DFT results

[r2SCAN+U] calcite-type nickel(II) carbonate: d_NN(C–O) = 1.28 Å, d_NN(Ni–O) = 2.08 Å
[r2SCAN+rVV10] Rb3BS3 (P2_1/c, monoclinic): d_NN(B–S) = 1.83 Å, d_NN(Rb–B) = 3.20 Å, d_NN(Rb–S) = 3.27 Å
[r2SCAN] Ba2Ga2Al3 (C2/m, monoclinic): nearest-neighbour spacing d(Al–Al) = 2.61 Å, d_NN(Ga–Al) = 2.63 Å, d_NN(Ba–Al) = 3.51 Å
[r2SCAN] Mn6C2N (P-31m, trigonal): d_NN(Mn–C) = 1.97 Å, d_NN(Mn–N) = 1.98 Å
[r2SCAN+rVV10] Ba2CuAu3Sb4 (P-4m2): d_NN(Au–Sb) = 2.71 Å, d_NN(Cu–Sb) = 2.76 Å, d_NN(Ba–Cu) = 3.58 Å
[r2SCAN+rVV10] RbNaAgP (P2_1/m, monoclinic): d_NN(Ag–P) = 2.45 Å, d_NN(Na–P) = 2.88 Å, d_NN(Rb–P) = 3.36 Å
[r2SCAN+rVV10] La2CuBi4 (P-4m2, tetragonal): d_NN(Cu–Bi) = 2.67 Å, nearest-neighbour spacing d(Bi–Bi) = 3.23 Å, d_NN(La–Cu) = 3.23 Å
[r2SCAN+U+rVV10] Rb2PbMnI6 (R-3, rhombohedral): d_NN(Mn–I) = 2.91 Å, d_NN(Pb–I) = 3.19 Å, d_NN(Rb–I) = 3.62 Å
[r2SCAN] BaFeN2 (C2/c, monoclinic): d_NN(Fe–N) = 1.82 Å, d_NN(Ba–N) = 2.90 Å
[r2SCAN] AmOF (R-3m, rhombohedral): d_NN(Am–O) = 2.32 Å, d_NN(Am–F) = 2.52 Å
[r2SCAN] Cs2Np2(PO4)F7 (P2_1/c, monoclinic): d_NN(P–O) = 1.54 Å, d_NN(Np–F) = 2.15 Å, d_NN(Cs–F) = 2.84 Å
[r2SCAN] Zr4SnN2S (P-6m2): d_NN(Zr–N) = 2.28 Å, d_NN(Zr–S) = 2.66 Å, d_NN(Zr–Sn) = 3.07 Å